Q: What does hybrid DFT (HSE06) give for a regular C-C bond near the interface of SiO2 on the polar faces of 4H-SiC (model 4) (1.1 Å into the 4H-SiC from interface 1, the Si face, (0001), of 4H-SiC against SiO2) (remark: one site in one model; one charge is only metastable; the defect moves or rebonds away from this site; this method missed its lab check)?
A: The defect level (+1/0) above E$_{V}$ of 4H-SiC is -0.89 eV.